Calculated properties

- Rb4Au2HCl (P2/m, monoclinic): HISS CBM effective mass 0.49 m_e
- magnesium mercury oxide (Mg2HgO3) (P42/mmc, tetragonal): r²SCANh calculated smallest valence-to-conduction band gap at the same k-point 1.684 eV